An ordered alloy with Ga on 1 of 16 Cu sites in copper [Fm-3m] (neutral Cu15Ga cell of space group Im-3m, uniaxial tension along [110], other stress components relaxed) was studied in r²SCAN, where its volume change (at 8.1% tensile strain) equals 1.4 %, its volume change (at 8.8% tensile strain) equals 1.4 % and its volume change (at 10% tensile strain) equals 1.3 %.
Within r²SCAN, BaF2 [Fm-3m] (fluorite-type structure, in shear on (001) along [100], other stresses relaxed) is found to have a volume change (at 21% shear strain) of 0.3 %, a volume change (at 24.5% shear strain) of 0.4 % and a volume change (at 28% shear strain) of 0.4 %.
Within r²SCAN, silicon carbide [F-43m] ((110) biaxial tension, equal in-plane strains, zero out-of-plane normal stress) is found to have a volume change (at 0.8% biaxial strain) of 1.4 %, a volume change (at 2% biaxial strain) of 3.5 %, a volume change (at 4% biaxial strain) of 7.3 %, a volume change (at 6% biaxial strain) of 11.1 %, a volume change (at 8% biaxial strain) of 15.1 % and a volume change (at 10% biaxial strain) of 19.3 %.
Within r²SCAN, an ordered alloy with Si on 1 of 8 Ti sites in TiN [Fm-3m] (neutral Ti7SiN8 cell of symmetry Fm-3m, in tension along [100], other stresses relaxed) is found to have a volume change (at 13.8% tensile strain) of 9.3 %.
An ordered alloy with Ga on 1 of 16 Ru sites in ruthenium metal [P6_3/mmc] (P-6m2 Ru15Ga cell, zero net charge, [0001] tensile loading, transverse and shear stresses relaxed) was studied in r²SCAN (remark: run without spin, though a magnetic state lies lower at the highest stress), where its volume change (at 1% tensile strain) equals 0.5 %, its volume change (at 2.5% tensile strain) equals 1.3 %, its volume change (at 5% tensile strain) equals 2.7 %, its volume change (at 7.5% tensile strain) equals 4.2 %, its volume change (at 10% tensile strain) equals 5.7 % and its volume change (at 12.5% tensile strain) equals 7.0 %.
TiSi2 [Cmcm] (C49 structure, axes a < c < b, in shear on (001) along [100], other stresses relaxed) was studied in r²SCAN, where its volume change (at 1.4% shear strain) equals 0.0 %, its volume change (at 3.5% shear strain) equals 0.2 %, its volume change (at 7% shear strain) equals 0.7 %, its volume change (at 10.5% shear strain) equals 1.5 % and its volume change (at 14% shear strain) equals 2.7 %.
Within r²SCAN, niobium phosphide [I4_1md] (structure type NbAs, shear plane (001), shear direction [110], other σij = 0) is found to have a volume change (at 1.4% shear strain) of 0.0 %, a volume change (at 3.5% shear strain) of 0.0 %, a volume change (at 7% shear strain) of 0.2 %, a volume change (at 10.5% shear strain) of 0.4 %, a volume change (at 14% shear strain) of 0.7 % and a volume change (at 17.5% shear strain) of 1.0 %.
Within r²SCAN, tungsten carbide [P-6m2] (WC structure, (10-10) biaxial tension, equal in-plane strains, zero out-of-plane normal stress) is found to have a volume change (at 0.8% biaxial strain) of 1.2 %, a volume change (at 2% biaxial strain) of 2.9 %, a volume change (at 4% biaxial strain) of 6.0 %, a volume change (at 6% biaxial strain) of 9.1 %, a volume change (at 8% biaxial strain) of 12.3 % and a volume change (at 10% biaxial strain) of 15.6 %.
Ga2O3 [R-3c] (corundum-type structure, in shear on (0001) along [2-1-10], other stresses relaxed) was studied in r²SCAN, where its volume change (at 1.4% shear strain) equals 0.0 %, its volume change (at 3.5% shear strain) equals 0.1 %, its volume change (at 7% shear strain) equals 0.4 %, its volume change (at 10.5% shear strain) equals 0.9 %, its volume change (at 12.2% shear strain) equals 1.3 % and its volume change (at 14% shear strain) equals 1.8 %.
tantalum trialuminide [I4/mmm] (TiAl3-type (D022) structure, sheared on the (001) plane in the [010] direction under a constant hydrostatic tension of 2 GPa, other stresses allowed to relax, stress and strain zeroed at the hydrostatic state) was studied in r²SCAN, where its volume change (at 1.4% shear strain) equals 0.0 %, its volume change (at 3.5% shear strain) equals 0.1 %, its volume change (at 7% shear strain) equals 0.5 %, its volume change (at 10.5% shear strain) equals 1.1 %, its volume change (at 14% shear strain) equals 1.8 % and its volume change (at 17.5% shear strain) equals 2.8 %.
Ru2Al3 [I4/mmm] (Os2Al3-type structure, in shear on (010) along [100], other stresses relaxed) was studied in r²SCAN, where its volume change (at 1.4% shear strain) equals 0.0 %, its volume change (at 3.5% shear strain) equals 0.1 %, its volume change (at 7% shear strain) equals 0.4 %, its volume change (at 10.5% shear strain) equals 1.0 %, its volume change (at 14% shear strain) equals 1.7 % and its volume change (at 17.5% shear strain) equals 2.7 %.
AlAs [F-43m] (in tension along [211], other stresses relaxed) was studied in r²SCAN, where its volume change (at 15% tensile strain) equals 8.7 %, its volume change (at 17.5% tensile strain) equals 10.4 %, its volume change (at 20% tensile strain) equals 12.3 % and its volume change (at 22.5% tensile strain) equals 14.3 %.
boron phosphide [F-43m] (pure shear stress on the (111) plane in the [11-2] direction) was studied in r²SCAN, where its volume change (at 21% shear strain) equals -0.3 %, its volume change (at 24.5% shear strain) equals -0.5 %, its volume change (at 28% shear strain) equals -0.8 %, its volume change (at 31.5% shear strain) equals -1.1 %, its volume change (at 35% shear strain) equals -1.5 % and its volume change (at 38.5% shear strain) equals -1.8 %.
Al3Sc [Pm-3m] (L12 structure, under a constant hydrostatic pressure of 8 GPa, in tension along [111], other stresses relaxed, stress and strain counted from the hydrostatic state) was studied in r²SCAN, where its volume change (at 30% tensile strain) equals 24.4 %, its volume change (at 32.5% tensile strain) equals 26.6 % and its volume change (at 35% tensile strain) equals 28.9 %.
GaSb [F-43m] (under a constant hydrostatic tension of 2 GPa, in tension along [111], other stresses relaxed, stress and strain counted from the hydrostatic state) was studied in r²SCAN, where its volume change (at 13.8% tensile strain) equals 11.8 %, its volume change (at 15% tensile strain) equals 13.0 %, its volume change (at 15.6% tensile strain) equals 13.6 %, its volume change (at 16.2% tensile strain) equals 14.3 % and its volume change (at 17.5% tensile strain) equals 15.7 %.
Within r²SCAN, boron arsenide [F-43m] (uniaxial deformation normal to the (111) planes, Poisson effect suppressed) is found to have a volume change (at 1.2% tensile strain) of 1.2 %, a volume change (at 3% tensile strain) of 3.0 %, a volume change (at 6% tensile strain) of 6.0 %, a volume change (at 9% tensile strain) of 9.0 %, a volume change (at 12% tensile strain) of 12.0 % and a volume change (at 15% tensile strain) of 15.0 %.
Within r²SCAN, Al3Pd2 [P-3m1] (D5₁₃ lattice, sheared in [-12-10] on (10-11) with the cell free to relax all other stresses) (remark: the indices depend on the axes' setting, which may be turned 180° about c from the usual one) is found to have a volume change (at 1.4% shear strain) of 0.0 %, a volume change (at 3.5% shear strain) of 0.1 %, a volume change (at 7% shear strain) of 0.2 %, a volume change (at 10.5% shear strain) of 0.5 %, a volume change (at 14% shear strain) of 0.8 % and a volume change (at 17.5% shear strain) of 1.3 %.
Ag [Fm-3m] (in tension along [100], other stresses relaxed) was studied in r²SCAN (remark: past the first instability in r2SCAN), where its volume change (at 27.5% tensile strain) equals 12.5 %, its volume change (at 30% tensile strain) equals 14.3 %, its volume change (at 32.5% tensile strain) equals 16.0 %, its volume change (at 35% tensile strain) equals 17.8 %, its volume change (at 37.5% tensile strain) equals 19.6 % and its volume change (at 40% tensile strain) equals 21.5 %.
An ordered alloy with Y on 1 of 16 W sites in W [Im-3m] (neutral W15Y cell of symmetry Pm-3m, in tension along [100], other stresses relaxed) was studied in r²SCAN, where its volume change (at 1% tensile strain) equals 0.4 %, its volume change (at 2.5% tensile strain) equals 1.1 %, its volume change (at 5% tensile strain) equals 2.2 %, its volume change (at 7.5% tensile strain) equals 3.2 %, its volume change (at 10% tensile strain) equals 4.1 % and its volume change (at 12.5% tensile strain) equals 4.8 %.
beryllia [P6_3mc] (wurtzite, (10-10)[-12-10] shear, all other stress components relaxed) was studied in r²SCAN, where its volume change (at 21% shear strain) equals 0.0 %, its volume change (at 24.5% shear strain) equals -0.1 %, its volume change (at 28% shear strain) equals -0.4 %, its volume change (at 31.5% shear strain) equals -0.7 % and its volume change (at 35% shear strain) equals -1.2 %.
Within r²SCAN, beryllium telluride [F-43m] (pure shear stress on the (111) plane in the [11-2] direction) is found to have a volume change (at 42% shear strain) of -2.2 % and a volume change (at 45.5% shear strain) of -2.2 %.
zinc telluride [F-43m] (pure shear stress on the (111) plane in the [1-10] direction) was studied in r²SCAN, where its volume change (at 1.4% shear strain) equals 0.0 %, its volume change (at 3.5% shear strain) equals 0.0 %, its volume change (at 7% shear strain) equals -0.1 %, its volume change (at 10.5% shear strain) equals -0.2 %, its volume change (at 14% shear strain) equals -0.4 % and its volume change (at 17.5% shear strain) equals -0.7 %.
An ordered alloy with S on 1 of 16 Ge sites in germanium [Fd-3m] (R3m Ge15S cell, zero net charge, [111] tensile loading, transverse and shear stresses relaxed) was studied in r²SCAN, where its volume change (at 15% tensile strain) equals 9.7 %, its volume change (at 17.5% tensile strain) equals 11.7 %, its volume change (at 20% tensile strain) equals 13.6 % and its volume change (at 22.5% tensile strain) equals 15.5 %.
zirconium diboride [P6/mmm] (AlB2-type phase, stretched in the [10-10] direction under uniaxial stress conditions) was studied in r²SCAN, where its volume change (at 12.5% tensile strain) equals 7.3 %.